Calculated properties

compound & symmetry & system & theory & volume per atom [Å³/atom] \\
\hline
PdSBr & #12 & - & r2SCAN+rVV10 & 22.8 \\
Ta4SnC2As & P-6m2 & +0.8% biaxial strain in the (0001) plane & r2SCAN meta-GGA & 15.1 \\
TiMoSi6C8 & R3m & at 15 GPa & PET-OMat-S (machine-learned potential) & 10.4 \\
C18H8N4Te2 & C2/m & at 1 GPa & rVV10 & 10.5 \\
Fe5Co3NiPd & Cm & +1.5% uniaxial strain along [010] & DFT (PBEsol) & 11.5 \\
Ti3V2 & R-3m & - & MACE-MPA-0 (machine-learned potential) & 15.3 \\
C$_2$Br$_6$Zn & #14 & at 2 GPa & MACE-MPA-0+D3(BJ) (machine-learned potential) & 27.2 \\
Sc12AlSn3 & P4/mmm & - & r2SCAN meta-GGA & 22.7 \\